First-principles data

Compound  Space group  System  Theory  Remark  Result
alpha-alumina  R-3c  Ir_{Al}, charge +2, spin 1, about C1 symmetry, nucleus: O with 3 Al at 1.91 to 2.12 Å and 1 Ir at 1.96 Å, 1.96 Å from the atom with the most spin  PBEsol on HSE06 geometries  -  isotropic hyperfine parameter a for ¹⁷O -2.60 MHz; anisotropic part b of the ¹⁷O hyperfine interaction (A∥ = a_iso + 2b) -6.45 MHz; ¹⁷O quadrupolar coupling constant C_Q -4.25 MHz; atomic spin population (Voronoi partitioning) 0.077 electrons
monoclinic hafnium oxide  P21/c  O_{i}–Ti_{Hf}, charge -1, spin 1/2, about C1 symmetry, nucleus: O with 3 Hf at 2.04 to 2.15 Å, 2.53 Å from the atom with the most spin  r2SCAN on HSE06 geometries  this charge is never the stable one; in a test radical the isotropic part was over 25% off the all-electron value  isotropic hyperfine parameter a for ¹⁷O -9.59 MHz; anisotropic part b of the ¹⁷O hyperfine interaction (A∥ = a_iso + 2b) -6.71 MHz
monoclinic zirconia  -  Tc_{Zr}, charge +1, spin 1, about C1 symmetry, nucleus: O with 1 Tc at 2.00 Å and 2 Zr at 2.10 to 2.11 Å, 2.0 Å from the atom with the most spin  r2SCAN on HSE06 geometries  in a test radical the isotropic part was over 25% off the all-electron value  isotropic hyperfine parameter a for ¹⁷O -4.28 MHz; anisotropic part b of the ¹⁷O hyperfine interaction (A∥ = a_iso + 2b) -2.64 MHz
HZO  Pc  F_{O}–Al_{Zr}, polar orthorhombic phase, Hf and Zr in alternate (001) planes, charge +1, spin 1/2, on the O site with 2 Hf and 1 Zr at a mean 2.11 Å, about C1 symmetry, nucleus: O with 1 Al at 1.97 Å, 1 Zr at 2.08 Å, 1 Hf at 2.23 Å and 1 O at 2.27 Å, 2.27 Å from the atom with the most spin  PBEsol on HSE06 geometries  a lower, rearranged state exists  isotropic hyperfine parameter a for ¹⁷O -38.6 MHz; anisotropic part b of the ¹⁷O hyperfine interaction (A∥ = a_iso + 2b) -46.4 MHz; ¹⁷O quadrupolar coupling constant C_Q -3.78 MHz; atomic spin population (Voronoi partitioning) 0.298 electrons